Computed values

Crystal	Space group	System	Functional	Remark	Result
MgPtGa	P63/mmc	-	DFT (r2SCAN)	-	D(E) averaged from about 0.4 eV below to about 0.4 eV above E<sub>F</sub> 0.294 states/eV per atom
AuPdTa<sub>5</sub>V	Pm	superlattice with a 2 + 2 repeat	DFT (r2SCAN)	-	D(E) averaged from about 0.4 eV below to about 0.4 eV above E<sub>F</sub> 0.873 states/eV per atom; spin polarization near E<sub>F</sub> 16.79 %; maximum spin magnetic moment on a single atom 1.423 μ_B
CoPdMnNi	R3m	1 + 1 superlattice	vdW-DF-cx	doubtful	D(E) averaged from about 0.4 eV below to about 0.4 eV above E<sub>F</sub> 1.512 states/eV per atom; spin polarization near E<sub>F</sub> -18.92 %; maximum spin magnetic moment on a single atom 1.146 μ_B
Cd<sub>2</sub>VZn	P4/mmm	-	v2-sregTM	-	D(E) averaged from about 0.4 eV below to about 0.4 eV above E<sub>F</sub> 0.685 states/eV per atom
LaNi	P63/mmc	-	DFT-PBEsol	doubtful	D(E) averaged from about 0.4 eV below to about 0.4 eV above E<sub>F</sub> 0.966 states/eV per atom
Al<sub>2</sub>GaHf<sub>2</sub>W	C2/m	-	hybrid DFT (HSE06)	-	D(E) averaged from about 0.4 eV below to about 0.4 eV above E<sub>F</sub> 0.430 states/eV per atom
MgTaPtAu	P4/mmm	2 + 2 superlattice	DFT-PBEsol	-	D(E) averaged from about 0.4 eV below to about 0.4 eV above E<sub>F</sub> 0.542 states/eV per atom
MgZr<sub>2</sub>	R-3m	-	LAK	-	D(E) averaged from about 0.4 eV below to about 0.4 eV above E<sub>F</sub> 0.630 states/eV per atom
CuInPtZr	P4<sub>2</sub>/mmc	-	optPBE-vdW	-	D(E) averaged from about 0.4 eV below to about 0.4 eV above E<sub>F</sub> 0.445 states/eV per atom
AgCd<sub>4</sub>	I4/m	-	DFT (LDA)	-	D(E) averaged from about 0.4 eV below to about 0.4 eV above E<sub>F</sub> 0.349 states/eV per atom
Ti6TlInN2	P4/mmm	2 + 2 superlattice	DFT (r2SCAN)	-	D(E) averaged from about 0.4 eV below to about 0.4 eV above E<sub>F</sub> 1.026 states/eV per atom
AlCr<sub>5</sub>GaMo	P-4m2	superlattice with a 2 + 2 repeat	TM	-	D(E) averaged from about 0.4 eV below to about 0.4 eV above E<sub>F</sub> 0.662 states/eV per atom
ordered Ba<sub>0.5</sub>Sr<sub>0.5</sub>FeCoP<sub>2</sub>	C222	superlattice with a 2 + 2 repeat	DFT-PBEsol	-	D(E) averaged from about 0.4 eV below to about 0.4 eV above E<sub>F</sub> 0.524 states/eV per atom
InRuSn	P4/mbm	superlattice with a 1 + 1 repeat	DFT (LDA)	-	D(E) averaged from about 0.4 eV below to about 0.4 eV above E<sub>F</sub> 0.563 states/eV per atom
GaNb<sub>3</sub>PtTa<sub>3</sub>	R3	superlattice with a 1 + 1 repeat	MS2	-	D(E) averaged from about 0.4 eV below to about 0.4 eV above E<sub>F</sub> 1.127 states/eV per atom
V6RhGa	Pm-3	-	TM	-	D(E) averaged from about 0.4 eV below to about 0.4 eV above E<sub>F</sub> 1.091 states/eV per atom
AlCdRh<sub>4</sub>TiZn	P4/mmm	superlattice with a 1 + 1 repeat	DFT (r2SCAN)	-	D(E) averaged from about 0.4 eV below to about 0.4 eV above E<sub>F</sub> 0.253 states/eV per atom
AsCuGeS	R3m	-	DFT-PBEsol	-	D(E) averaged from about 0.4 eV below to about 0.4 eV above E<sub>F</sub> 0.115 states/eV per atom
Sr2Cu2AlGaN2	P4mm	1 + 1 superlattice	TPSS	-	D(E) averaged from about 0.4 eV below to about 0.4 eV above E<sub>F</sub> 0.305 states/eV per atom
Hf2CrCd	P4/mmm	-	hybrid DFT (HSE06)	-	D(E) averaged from about 0.4 eV below to about 0.4 eV above E<sub>F</sub> 0.536 states/eV per atom; maximum phonon frequency at Γ (simulation cell) 247.3 1/cm
Ti2Pd3Pt3	R-3m	1 + 1 superlattice	MS-B86bl	doubtful: the average over energy may be far from the value at the Fermi level itself, and can even change the other way	D(E) averaged from about 0.4 eV below to about 0.4 eV above E<sub>F</sub> 0.585 states/eV per atom
HfInN2	P4/nmm	4 + 4 superlattice	DFT-PBEsol	-	D(E) averaged from about 0.4 eV below to about 0.4 eV above E<sub>F</sub> 0.205 states/eV per atom
CaCoGeRuSi	P4mm	superlattice with a 1 + 1 repeat	DFT (r2SCAN)	-	D(E) averaged from about 0.4 eV below to about 0.4 eV above E<sub>F</sub> 0.623 states/eV per atom
BCCoSc	Pmm2	superlattice with a 3 + 3 repeat	HISS	-	D(E) averaged from about 0.4 eV below to about 0.4 eV above E<sub>F</sub> 0.270 states/eV per atom
ordered Mo<sub>0.5</sub>W<sub>0.5</sub>	P4/nmm	superlattice with a 4 + 4 repeat	TPSS	-	D(E) averaged from about 0.4 eV below to about 0.4 eV above E<sub>F</sub> 0.577 states/eV per atom
FeGe<sub>2</sub>Ni	P6/mmm	superlattice with a 1 + 1 repeat	optB86b-vdW	-	D(E) averaged from about 0.4 eV below to about 0.4 eV above E<sub>F</sub> 0.777 states/eV per atom; spin polarization near E<sub>F</sub> -30.08 %; maximum spin magnetic moment on a single atom 1.290 μ_B
AlGa<sub>2</sub>Ir<sub>2</sub>La<sub>2</sub>	Cm	-	vdW-DF-cx	-	D(E) averaged from about 0.4 eV below to about 0.4 eV above E<sub>F</sub> 0.602 states/eV per atom
ordered Zr<sub>0.5</sub>Ti<sub>0.5</sub>TaCo	Cmmm	superlattice with a 1 + 1 repeat	DFT (r2SCAN)	-	D(E) averaged from about 0.4 eV below to about 0.4 eV above E<sub>F</sub> 1.040 states/eV per atom
C15 NbCo2	Fd-3m	-	AM05	-	D(E) averaged from about 0.4 eV below to about 0.4 eV above E<sub>F</sub> 1.546 states/eV per atom
BaN2	C2/c	-	DFT-PBEsol	-	D(E) averaged from about 0.4 eV below to about 0.4 eV above E<sub>F</sub> 0.501 states/eV per atom
As<sub>2</sub>Ir<sub>3</sub>La<sub>2</sub>NiP<sub>2</sub>	P2	superlattice with a 2 + 2 repeat	DFT (r2SCAN)	-	D(E) averaged from about 0.4 eV below to about 0.4 eV above E<sub>F</sub> 0.549 states/eV per atom
Fe<sub>2</sub>Mn	Fmmm	-	DFT-PBEsol	-	D(E) averaged from about 0.4 eV below to about 0.4 eV above E<sub>F</sub> 1.247 states/eV per atom; spin polarization near E<sub>F</sub> 39.97 %; maximum spin magnetic moment on a single atom 2.056 μ_B